{"compound": "bare silicon (001) surface with a 2×1 reconstruction", "system": "band of the rock of SiH3 bonded to Si (mixed with the antisymmetric Si-C stretch of C bonded to four Si; rock of SiH2 bonded to C and Si; the higher in wavenumber of 2 such; one mode per cell) at the reacting site after the step Si2H6(g) → Si2H5* + H* (at the two atoms of one dimer (bare Si and bare C)), cell area 2.4 nm²", "method": "r2SCAN+rVV10", "remark": "the product may have lower forms; less sure, as it couples to atoms that were held", "participation of the named motion in the band [%]": 26}
{"compound": "(101) surface of α-cristobalite SiO₂ with 4.9 Q³ silanols/nm²", "system": "band of the torsion of OH bonded to Si (2 modes per cell) at the reacting site before the step Hf-O-H* + SiCl4 → Hf-O-SiCl3* + HCl (earlier: HfCl4 binds at O-H and loses Cl as HCl, then H2O replaces the grafted group's Cl with OH, releasing HCl (three times)), cell area 1.6 nm²", "method": "r2SCAN+rVV10", "participation of the named motion in the band [%]": 53}
{"compound": "hydroxylated m-HfO₂(1̄11) surface (OH coverage: 2.3 nm⁻² terminal, 2.3 nm⁻² bridging)", "system": "band of the twist of CH2 bonded to C and S (mixed with the rock of CH3 bonded to C; wag of CH2 bonded to C and S; one mode per cell) at the reacting site after the step OH* + EtSH → SEt* + H2O, cell area 1.3 nm²", "method": "r2SCAN+rVV10", "remark": "the product may have lower forms", "participation of the named motion in the band [%]": 34}
{"compound": "NH₂/NH-terminated β-Si₃N₄(0001) (6.0 NH₂ nm⁻², 6.0 NH nm⁻²)", "system": "band of the Mo-F stretch of F bonded to Mo (2 modes per cell) at the reacting site after the step N-MoF5* + N2H4 → N-MoF4(NHNH2)* + HF (earlier: MoF6 binds at N-H and loses F as HF; one surface proton had also moved), cell area 1.5 nm²", "method": "r2SCAN+rVV10", "remark": "the product may have lower forms; less sure, as it couples to atoms that were held", "participation of the named motion in the band [%]": 55}